Simulation summary

Task: estimate the r2SCAN+U+rVV10 result for LiNi2Br6 (space group C2/m).
Answer: average volume per atom 23 Å3/atom

Q: What does r²SCAN give for SrRhZn$_{2}$ (space group Cmcm, #63)?
A: The Rh 4d PDOS per atom integrated over occupied states is 9.0, the normalized first moment of the occupied Rh 4d projected density of states about E$_{F}$ is -2.13 eV, the Zn 3d PDOS per atom integrated over occupied states is 10 and the normalized first moment of the occupied Zn 3d projected density of states about E$_{F}$ is -7.26 eV.

Q: What does r²SCAN give for Sr$_{2}$Zr$_{3}$O$_{8}$ (space group C2/m, #12)?
A: The elastic stiffness C46 is -1.3 GPa.

Task: estimate the r²SCAN result for ZrFe$_{4}$Sn (space group F$\bar{4}$3m, #216).
Answer: site-resolved magnetic moment (Zr) -0.65 μ_B and site-resolved magnetic moment (Fe) 2.78 μ_B